Computed values

When an inhibitor layer of CF3C2H4SH (bound by CF3C2H4SH + OH* → C3H4SF3* + H2O) on a-SiO2 with an OH site density of 4.1 sites/nm² (1.45 nm² supercell) is calculated with HSE06-D3(BJ)//r2SCAN+rVV10 (remark: r2SCAN+rVV10 missed its lab check on layers' densities and losses; one patch of a glass that a learned potential made; the slab has a lower form; this layer may not form), the reaction energy per added molecule from 0 to 0.7 per nm² is 0.14 eV, the reaction energy per added molecule from 0.7 to 1.4 per nm² is 0.35 eV, the reaction energy per added molecule from 1.4 to 2.1 per nm² is 0.24 eV and the reaction energy per added molecule from 2.1 to 2.8 per nm² is 0.30 eV. When a Cl atom (bonded to Si of the surface) of reacted WOCl4 (split into Cl3OW (on Ni and Si) and Cl (on Si)) on bare NiSi(010), in the setting Pnma, whose b is the shortest axis (coverage 0.89 per nm²) is calculated with r2SCAN ΔSCF on r2SCAN+rVV10 geometries (remark: its lab check passed, but had no case like this; the thin slab distorts; the surface is metastable, as it has a lower form; other products may be lower), the Cl 2p3/2 BE (vs. EF, one-point calibration to experiment) is 198.43 eV. We ran PBEsol on rescaled r2SCAN geometries on a suspended (111)-oriented film, 1.19 nm in thickness, of silver (Ag) (Fm-3m) (5 monolayers, 300 K, transport along [1-21]) (remark: not checked against measurements) and found that its ballistic electrical conductance per unit width with a rigid -0.2 eV shift of the Fermi level is 13.1 G₀/nm, its ballistic electrical conductance per unit width with a rigid -0.1 eV shift of the Fermi level is 13.1 G₀/nm, its ballistic electrical conductance per unit width with a rigid +0.1 eV shift of the Fermi level is 13.2 G₀/nm and its ballistic electrical conductance per unit width with a rigid +0.2 eV shift of the Fermi level is 13.4 G₀/nm. When thermal ALD of Ir on Ir(111) from Ir(MeCp)(cod), then H2O2 (doses: 10 Pa for 2 s then 100 Pa for 10 s, with 5 s purges, cod: 1,5-cyclooctadiene) is calculated with a mean-field microkinetic model on r2SCAN+rVV10//rev-vdW-DF2 (worse than guessing on published processes) (remark: this model missed its lab check; the model has no sink for the precursor's carbon, so any that stays limits growth; no growth of Ir, with solid IrO2 favoured; that may be false, as this functional puts deposition too far uphill), the net GPC (Ir, 200 °C) is 0.00 atoms/nm². When the gas-phase dissociative electron attachment e⁻ + RuH(PF3)4 → Ru(PF3)4⁻ + H is calculated with B2GP-PLYP-D3(BJ)//ωB97X-D3(BJ) (remark: not checked against measurements), the 0 K thermochemical threshold energy is -0.41 eV. When a Ga atom (bonded to 5 O at 1.85 to 1.98 Å) in a-In–Ga–Zn–O with cation ratio In:Ga:Zn = 3:2:1 (defect-free, melt-quenched sample 1) is calculated with r2SCAN with semicore states (remark: such values missed their lab check; a learned potential made the glass), the ⁷¹Ga quadrupolar coupling constant C_Q is -11.2 MHz. We ran r²SCAN on an N vacancy near the interface of Si2N2O on Si(001) (0.4 Å into the Si from interface 2, at a site bonded to 3 Si) (remark: one site in one model; one charge is only metastable; the same calculation in HSE06 missed its lab check) and found that its thermodynamic charge-state transition energy (+1/0) from the top of the silicon valence band is 1.02 eV, its thermodynamic charge-state transition energy (+1/-1) from the top of the silicon valence band is 0.91 eV and its thermodynamic charge-state transition energy (0/-1) from the top of the silicon valence band is 0.80 eV. When Zn-site Sr (SrZn) in wurtzite zinc oxide is calculated with DD-RSH-CAM (remark: a charge may not be stable; the host's gap may be too wide), the (2+/0) level relative to the valence band maximum is 0.16 eV and the (2+/0) level's depth below the conduction band minimum is 3.78 eV. We ran PBE0-D3(BJ)/SMD//B3LYP-D4 on the reaction of HCl with In(OH)2(AsH2)(H2O) in water to give AsH3 and InCl(OH)2(H2O) (pure water as a continuum only, non-dissociated solutes at 1 mol/L) (remark: checked against only a few measurements) and found that its free-energy change ΔG from reactants to products at 25 °C is -43.0 kJ mol⁻¹. We ran ωB97M-V/SMD//B3LYP-D4 with 12 explicit outer waters on aqueous [Ru(C2H3O2)(H2O)5]⁺ (octahedral, singlet, ligand bound by 1 carboxyl O; ligand, in any protonation state: acetate) and found that its total charge on the outer waters from IAO population analysis is 0.28 e. When the abstraction TiCl3(g) + H(g) → TiCl2(g) + HCl(g) is calculated with ωB97X-D3(BJ), the reacting Ti-Cl bond length in reactant 1 is 2.19 angstrom, the Mayer bond order of the first reactant's reacting titanium–chlorine bond is 1.11 and the Hirshfeld partial charge on the Ti atom of the first reactant is 0.49 e. When the band of the bend of SiH bonded to three Si (10 modes per cell) at the reacting site before the step Si-H* + SiMe3(NMe2) → Si-SiMe3* + HNMe2 on hydrogen-terminated silicon (111) with one hydrogen atom on every surface atom (cell area 1.2 nm²) is calculated with rev-vdW-DF2 (remark: not checked against measurements), the IIR per cell (E ⊥ surface) is 0.0 km/mol. We ran HSE06 on H interstitial in low-density amorphous InGaZnO4 (5.53 g/cm³) (mean over 5 sites with 2 Zn around the site, Fermi level at the conduction band minimum, against ½H2) (remark: a learned potential made the glass; not checked against measurements) and found that its q = -1 formation energy (hydride-only data for q = -1) is 0.86 eV. We ran HSE06 on an O vacancy holding one H in amorphous In-Zn oxide (In:Zn = 1:5) (5-site average, 1 In + 3 Zn coordination, EF = EC, ½O2 and ½H2 references) (remark: a learned potential made the glass; not checked against measurements; some of its traps are shallow in r2SCAN, and may ionise in a larger cell) and found that its formation energy of the defect in the -1 charge state is 4.16 eV. When the gas-phase reaction SbH2(OSiMe3) → SbH + SiMe3(OH) is calculated with ωB97M-V//PBE0-D3(BJ) (remark: not checked against measurements), the ΔrH(298 K) is 101.8 kJ mol⁻¹, the ΔG_rxn at 298 K and 1 bar is 60 kJ mol⁻¹, the ΔG_rxn at 500 K and 1 bar is 28 kJ mol⁻¹ and the ΔG_rxn at 700 K and 1 bar is -3 kJ mol⁻¹. When interstitial H diffusion in diamond-cubic germanium (Fd-3m) (path: the lowest for long-range travel, charge +1) is calculated with HSE06 (remark: the same calculation in r2SCAN missed its lab check), the ΔVm (> 0 if the migration barrier rises under compression) is -5.2 Å^3, the biaxial strain sensitivity of the activation energy for migration, (001) plane, tension positive, signed minimum over orientations is 21 meV/%, the biaxial strain sensitivity of the activation energy for migration, (001) plane, tension positive, signed maximum over orientations is 36 meV/%, the min. dE_m/dε over orientations (uniaxial stress ∥ [110], tensile ε > 0) is 3 meV/% and the maximum strain derivative of the migration barrier over orientations, uniaxial stress along [110] (tensile strain positive) is 18 meV/%. We ran PBEsol on HSE06 geometries on Zr-site Ti (TiZr) in monoclinic zirconium dioxide (charge -2, spin 1, about C1 symmetry, nucleus: O with 3 Zr at 2.10 to 2.22 Å and 1 Ti at 2.25 Å, 2.25 Å from the atom with the most spin) and found that its Fermi contact hyperfine coupling a_iso of ¹⁷O is 1.75 MHz, its anisotropic ¹⁷O hyperfine coupling constant b (A∥ = a + 2b) is -1.53 MHz, its ¹⁷O quadrupolar coupling constant CQ is 0.54 MHz and its spin density integrated over the atom's Voronoi cell is 0.038 electrons. We ran r2SCAN-D4//ωB97X-D3(BJ) on gaseous Hf(NEt2)2 (name: bis(diethylamido)hafnium) (remark: not checked against measurements; more diffuse functions might bind the anion more) and found that its adiabatic electron affinity EA_ad is 0.37 eV and its anion VDE is 0.33 eV. When a hydroxyl's O at interstitial H (charge -1; with two electrons trapped on metals) in indium gallium oxide (amorphous, 1 In per 2 Ga) is calculated with r2SCAN ΔSCF (remark: a learned potential made the glass; some sites may ionize in a larger cell; most sites include a lasting rearrangement of the glass; most sites are probably less stable than at charge +1), the intersite spread in the chemical shift of the O 1s photoelectron binding energy (1σ, 8 sites) is 0.49 eV. We ran PBE0-D3(BJ) on the gas-phase reaction GeH4 + H2S → GeH3(SH) + H2 (remark: not checked against measurements; the barrier from the reactants' complex may be much higher) and found that its one-step activation enthalpy at 298 K relative to the separated reactants is 202.2 kJ mol⁻¹ and its single-step activation entropy from isolated reactants at T = 298 K, p = 1 bar is -116 J/(mol K). We ran HSE06 on interstitial O near the interface of amorphous HfO2 on amorphous InGaZnO4 (0.5 Å into the amorphous HfO2 from interface 1, bonded to 1 Hf + 1 O + 1 Zn at charge 0, bonded to 1 Hf + 1 In + 1 Zn at charge -2) (remark: one site in one model) and found that its total spin magnetic moment (q = 0) is 0.00 μB, its nearest-neighbor distance of the O atom, to O, charge state 0 is 1.455 angstrom and its intrinsic atomic orbital charge, O atom, q = 0 is -0.54 e. We ran r2SCAN on r2SCAN+rVV10 geometries on an O atom (bonded to C) of intact adsorbed CO on HfO2 (amorphous, 6.7 surface OH per nm²) (adsorbed at a surface density of 0.84 × 10¹⁴ per cm²) (remark: one small patch, and a learned potential made the glass; less sure, as electrons probably drifted into a level that the hole pulls down) and found that its final-state Bader charge of O, including the core-hole charge is -0.67 e and its core-hole-induced increase in the adsorbate's Bader electron count (overestimates CT) is 0.54. We ran scalar-relativistic r2SCAN on an isolated system of one neutral aluminum atom and one neutral bismuth atom (lowest state identified, spin-unrestricted SCF) and found that its ⟨S²⟩ at 0.6 Å is 0.00, its ⟨S²⟩ at 0.7 Å is 0.00, its ⟨S²⟩ at 0.8 Å is 0.00, its ⟨S²⟩ at 0.9 Å is 0.00, its ⟨S²⟩ at 1 Å is 0.00 and its ⟨S²⟩ at 1.1 Å is 0.00. When pyridine adsorbed on bare InP(110) (coverage 0.68 × 10¹⁴ cm⁻², molecular state) is calculated with rev-vdW-DF2//r2SCAN+rVV10 (remark: the same calculation in r2SCAN+rVV10 missed its lab check), the binding energy to the surface (negative if bound) is -1.13 eV. When B3-type Al0.67Sc0.33N with cation-site occupancies of 2.08% Mg and 2.08% Ti (stress-free, Al30Sc16TiMgN48 SQS supercell, one configuration) is calculated with PBEsol (remark: not checked against measurements), the a lattice parameter is 4.543 angstrom. When the reaction Mo((CH3)3CN)(N(CH3)2)2* → Mo(N(CH3)2)2* + (CH3)3CN* on Si-terminated tetragonal MoSi2(112) is calculated with RPBE//rev-vdW-DF2 (remark: the barrier may be far too high, as the path may not begin at the reactant's lowest pose), the intrinsic activation energy of the surface step, from the adsorbed reactant is 1.12 eV. When the gas-phase dissociative electron attachment e⁻ + IrCp(C2Me2)(CO) → Ir(C2Me2)(CO) + Cp⁻ (C2Me2: 2-butyne) is calculated with ωB97M-V//ωB97X-D3(BJ) (remark: not checked against measurements), the 0 K thermochemical threshold energy is 2.02 eV. When CO* on Al/Ir-terminated IrAl(110) (surface cell area 1.02 nm²) is calculated with rev-vdW-DF2, the work function for an areal density of 7.8 adsorbates per nm² is 5.22 eV, the average Bader charge per adsorbate at a coverage of 7.8 nm⁻² is -0.19 e, the work function for an areal density of 9.8 adsorbates per nm² is 5.22 eV, the average Bader charge per adsorbate at a coverage of 9.8 nm⁻² is -0.22 e, the work function for an areal density of 11.7 adsorbates per nm² is 5.28 eV and the average Bader charge per adsorbate at a coverage of 11.7 nm⁻² is -0.25 e. We ran r2SCAN with spin–orbit coupling on lanthanum nickel borocarbide (LaNi2B2C) (I4/mmm) (after r2SCAN structural relaxation) and found that its Fermi velocity averaged over the Fermi surface is 5.24 ×10⁵ m/s. When an O atom (bonded to 1 In, 1 Ga and 1 Zn; 2.52 Å from the defect) at interstitial H (charge -1; as H on metal; nearest metals In at 1.9 Å, Zn at 2.0 Å, In at 2.0 Å, Ga at 3.2 Å and In at 3.5 Å) in amorphous In-Ga-Zn oxide (In:Ga:Zn = 4:1:1) is calculated with LAK on r2SCAN geometries (remark: such values missed their lab check; a learned potential made the glass; usually not the lowest form at this charge), the electric quadrupole coupling constant C_Q of the O-17 nucleus is 4.20 MHz. We ran r²SCAN on an N atom (bonded to 5 Ti at 1.98 to 2.35 Å; 2.5 Å from the defect's centre; in the electrode's outer plane) at interstitial N (1.7 Å into the monoclinic HfO2(010) from the electrode's outer plane) in a stack of monoclinic HfO2(010) sandwiched between TiN(001) electrodes with an excess of 3.7 O atoms/nm² (remark: one small model of the interface; includes a wider rearrangement of the stack) and found that its ground-state atoms-in-molecules (AIM) charge on N is -1.61 e. We ran r2SCAN-D4//ωB97X-D3(BJ) on gaseous Fe(CO)3(CNMe) (name: tricarbonyl(methyl isocyanide)iron) (remark: a ground state's spin is unsure) and found that its S–T gap E_singlet − E_triplet (without ZPVE) is 0.21 eV.